DFT results

AgCd2AlO4 (space group I-42m), Sr on Ag's site, in equilibrium with the phases into which the crystal would decompose | r2SCAN with HSE06 band edges | E_form (EF at midgap) 0.01 eV
Mg6SeS5 (space group C2/m), F on S's site, site 4h at 0 0.17 0.5, in the growth that favours it most | r2SCAN with HSE06 band edges (remark: further charges may be stable) | E_form (EF at midgap) 0.24 eV
olivine-type MgAl2S4, interstitial sulfur, in the growth that favours it most | r2SCAN with HSE06 band edges | E_form (EF at midgap) 2.11 eV
chalcopyrite ZnGeAs2, arsenic antisite on the zinc site, in the growth that favours it most | r2SCAN with HSE06 band edges (remark: further charges may be stable) | E_form (EF at midgap) 1.83 eV
Zn3Te2Se (space group Cc), Nd on Zn's site, site 4a at 0 0.08 0, in the growth that favours it most | r2SCAN+rVV10 with HSE06 band edges (remark: further charges may be stable) | E_form (EF at midgap) 1.73 eV
RbZnBe3F9 (space group P-6c2), hydrogen interstitial, in the growth that favours it most | r2SCAN with HSE06 band edges (remark: further charges may be stable) | E_form (EF at midgap) 1.66 eV
K2Zr(BO3)2 (space group R-3m), substitutional neodymium on the potassium site, in the growth that favours it most | r2SCAN with HSE06 band edges (remark: further charges may be stable) | E_form (EF at midgap) -0.41 eV
La2Si2O7 (space group P1), interstitial oxygen, in the growth that favours it most | r2SCAN with HSE06 band edges (remark: further charges may be stable) | E_form (EF at midgap) 2.10 eV